At the HSE06+SOC level, In0.125Ga0.875N/In0.375Ga0.625N on In0.125Ga0.875N(0001) (remark: this method failed a lab check: barrier for holes) shows a VBO (In0.125Ga0.875N relative to In0.375Ga0.625N) of -0.241 eV.
According to r2SCAN+rVV10, Fd-3m HfMo2(110) on top of Fm-3m MgO(100) (remark: this method failed a lab check: work of separation) has an interfacial work of separation of 1.53 J m-2.
At the GGA-PBEsol level, the (122) facet of zirconium phosphide (Zr3P) (space group Pnma) shows a surface formation energy of 1.94 J m-2.
According to r2SCAN+rVV10 with HSE06 band edges, the Fm-3m Cu(111)/Fm-3m SrS(100) contact (remark: this method failed a lab check: a barrier's change between two metals on one substrate) has a ΦBn of 0.925 eV and a ΦBp of 2.49 eV.
At the r2SCAN+rVV10 level, Fm-3m KCl(110) on top of Pnma LaGaO3(001) shows an interfacial work of separation of 0.524 J m-2, a shortest distance across the interface of 2.63 Å and an interface dipole Δ of -1.10 eV.
According to r2SCAN+rVV10, R-3m CuAlO2(01-12) on top of R-3m CuCrO2(1-102) has an interfacial work of separation of 2.72 J m-2, a shortest distance across the interface of 1.88 Å and an interface dipole Δ of 0.119 eV.
At the r²SCAN level, hafnium nickel aluminum antimonide (Hf6NiAlSb) (space group P-62c) shows an energy released on reaction with solid magnesium of 0.00 eV per Mg atom and a first-stage gravimetric Mg uptake capacity of 0.0 %.
At the r2SCAN+rVV10 level, Fm-3m Ir(110) on top of F-43m BeS(110) shows a shortest distance across the interface of 2.28 Å and an interface dipole Δ of -0.0904 eV.
According to HSE06+SOC, the In0.125Al0.3125Ga0.5625As/ZnSe1−xTex (x = 0.1875) heterojunction, coherently strained to (110)-oriented Ge (remark: this method failed a lab check: barrier for electrons) has a CBO (ZnSe0.8125Te0.1875 relative to In0.125Al0.3125Ga0.5625As) of -0.0678 eV.
At the HSE06+SOC level, the In0.3125Ga0.6875As0.5625Sb0.4375/InxAl1−xAs (x = 0.125) heterojunction, coherently strained to (001)-oriented In0.25Al0.75As shows a CBO (In0.125Al0.875As relative to In0.3125Ga0.6875As0.5625Sb0.4375) of 0.328 eV, a VBO (In0.3125Ga0.6875As0.5625Sb0.4375 relative to In0.125Al0.875As) of 1.07 eV, a computed band gap of In0.3125Ga0.6875As0.5625Sb0.4375 of 0.466 eV and a computed band gap of In0.125Al0.875As of 1.87 eV.
At the r2SCAN+rVV10 level, Fm-3m TiN(100) on P63/mmc Li3As(0001) (remark: this method failed a lab check: work of separation) shows an interfacial work of separation of 0.839 J m-2.
At the r2SCAN+rVV10 level, Ni(001) on Zr-ended CaZrO3(010) (orthorhombic perovskite structure) shows an interfacial separation of 1.65 Å.